Simulation summary

DFT (r2SCAN) gives NiAs-type SnCu (under an applied pressure of 2 GPa) a D(E) averaged from about 0.2 eV below to about 0.2 eV above EF of 0.291 states/eV per atom, an average Fermi velocity of 11.82 10⁵ m/s, an unscreened plasma energy averaged over polarisation directions of 8.357 eV, a ħω_p,ab of 8.672 eV, a Drude plasma frequency for light polarized along c of 7.690 eV and a ρ0λ averaged over transport directions of 9.020 10⁻¹⁶ Ω m².

WC predicts that rock-salt ScN (+0.75% biaxial strain parallel to (001)) has a D(E) averaged from about 0.2 eV below to about 0.2 eV above EF of 0.028 states/eV per atom, an energy difference ΔE with respect to the unstrained lattice of 1.851 meV atom⁻¹ and a mean in-plane stress σ∥ (positive = tensile) of 3.564 GPa.

DFT (LDA) predicts that CuRu3 (No. 123) has a D(E) averaged from about 0.2 eV below to about 0.2 eV above EF of 1.226 states/eV per atom and an average Fermi velocity of 3.968 10⁵ m/s.

DFT (r2SCAN) gives TaRuRhAl (No. 99) a D(E) averaged from about 0.2 eV below to about 0.2 eV above EF of 0.551 states/eV per atom, an average Fermi velocity of 4.570 10⁵ m/s, an unscreened plasma energy averaged over polarisation directions of 4.988 eV, a ħω_p,ab of 4.857 eV, a Drude plasma frequency for light polarized along c of 5.240 eV and a ρ0λ averaged over transport directions of 10.60 10⁻¹⁶ Ω m².

DFT (r2SCAN) gives C15 TaV2 a D(E) averaged from about 0.2 eV below to about 0.2 eV above EF of 1.303 states/eV per atom, an unscreened plasma energy averaged over polarisation directions of 3.233 eV and a ρ0λ averaged over transport directions of 8.677 10⁻¹⁶ Ω m².

DFT-PBE gives alpha-Ti (No. 194) a D(E) averaged from about 0.2 eV below to about 0.2 eV above EF of 1.089 states/eV per atom, an average Fermi velocity of 2.722 10⁵ m/s, a modulus of rigidity (Hill average) of 45.18 GPa, a Hill-averaged Young's modulus of 119.7 GPa, a C11 of 173.3 GPa and a C12 of 88.61 GPa. In the lab, it shows a shear modulus of 45 GPa (298 K, annealed), a Young's modulus of 120 GPa (polycrystal, 99.4 wt.% purity), a C11 of 162 GPa (hcp, single crystal) and a C12 of 92 GPa (α, hexagonal close-packed, single crystal, 298 K, adiabatic).

DFT (r2SCAN) predicts that hcp Re (No. 194) has a D(E) averaged from about 0.2 eV below to about 0.2 eV above EF of 0.800 states/eV per atom, an average Fermi velocity of 5.703 10⁵ m/s, an unscreened plasma energy averaged over polarisation directions of 7.669 eV, a ħω_p,ab of 7.000 eV, a Drude plasma frequency for light polarized along c of 8.857 eV and a ρ0λ averaged over transport directions of 6.093 10⁻¹⁶ Ω m².

DFT-PBE gives NbTi3N4 (Cmmm) a D(E) averaged from about 0.2 eV below to about 0.2 eV above EF of 0.423 states/eV per atom.